Calculated properties

amorphous SiO2 surface carrying 4.1 × 10¹⁴ OH/cm², gain peak (mostly the O-H stretch of hydrogen-bonded OH bonded to Si; the higher in wavenumber of 2 such) in the infrared difference spectrum (after less before, reacting groups only, field normal to the surface, 20 cm-1 line width) of the step O-H* + SiMe3(NC4H8) → O-SiMe2(NC4H8)* + CH4, simulation cell of 1.5 nm² | r²SCAN+rVV10 (remark: such values missed their lab check in r2SCAN+rVV10; one small patch, and a learned potential made the glass; the product may have lower forms) | harmonic wavenumber 3418 cm-1
2H-tungsten diselenide, N substituting for Se (N_Se), 2H polytype, at the measured lattice, charge -1, C3v symmetry, local vibrational mode: the highest of 3, 2-fold degenerate | PBEsol | harmonic wavenumber 573 cm-1
hydroxylated monoclinic HfO2(-111), with 2.3 terminal OH and 2.3 bridging OH per nm², band of the symmetric Mo-O stretch of O bonded to Hf and Mo (one mode per cell) at the reacting site before the step O-H* + O-MoO2Cl* → (O)2MoO2* + HCl (earlier: MoO2Cl2 binds at O-H and loses Cl as HCl), 1.3 nm² cell | r²SCAN+rVV10 (remark: such values missed their lab check in r2SCAN+rVV10; other bonds also changed, which the equation doesn't show) | harmonic wavenumber 877 cm-1 | harmonic wavenumber with D in place of H 877 cm-1
pristine Ir(111) slab, band of the C-H stretch of CH bonded to two C, Ir and Ru (one mode per cell) at the reacting site after the step Ru(EtCp)2 → C14H17Ru* + H* (Ru(EtCp)2 dissociates at a C-H bond of an ethyl's CH3), simulation cell of 1.0 nm² | PBEsol (remark: such values missed their lab check in r2SCAN+rVV10; the product may have lower forms) | harmonic wavenumber 2351 cm-1
Ge(111) with a full monolayer of H in on-top sites, band of the bend of GeH bonded to three Ge (8 modes per cell) at the reacting site after the step Ge-H* + Hf(NMe2)4 → Ge-Hf(NMe2)3* + HNMe2, simulation cell of 1.2 nm² | r²SCAN+rVV10 (remark: the product may have lower forms) | harmonic wavenumber (intensity-weighted mean) 575 cm-1 | harmonic wavenumber with D in place of H 411 cm-1
β-Si3N4(0001) with 6.0 NH2 and 6.0 NH per nm², band of the rock of NH2 bonded to Si (mixed with the motion of the slab's own bonds; Si-N stretch of NH2 bonded to Si; the higher in wavenumber of 2 such; 5 modes per cell) at the reacting site before the step N-MoF5* + N2H4 → N-MoF4(NHNH2)* + HF (earlier: MoF6 binds at N-H and loses F as HF; one surface proton had also moved), 1.5 nm² cell | PBEsol (remark: such values missed their lab check in r2SCAN+rVV10) | harmonic wavenumber (intensity-weighted mean) 857 cm-1
hydroxylated α-Al2O3(0001) with a bridging OH density of 15.3 nm⁻², band of the scissor of CH2 bonded to two C (mixed with the bend of CH bonded to two C and Ru; 2 modes per cell) at the reacting site after the step Ru(chd)(CO)3 → Ru(chd)(CO)2* + CO (chd = 1,3-cyclohexadiene), simulation cell of 1.4 nm² | r²SCAN+rVV10 (remark: such values missed their lab check in r2SCAN+rVV10; the product may have lower forms) | harmonic wavenumber (intensity-weighted mean) 1488 cm-1 | harmonic wavenumber with D in place of H 1089 cm-1
amorphous InGaZnO4 with 6.9 OH per nm², band of the Ga-O stretch of O bonded to Ga and Si (one mode per cell) at the reacting site after the step O-SiH2(NHtBu)* + H2O → O-SiH2(OH)* + tBuNH2 (earlier: SiH2(NHtBu)2 binds at O-H and loses NHtBu as tBuNH2), 1.2 nm² cell | rev-vdW-DF2 (remark: such values missed their lab check in r2SCAN+rVV10; one small patch, and a learned potential made the glass; the product may have lower forms) | harmonic wavenumber 520 cm-1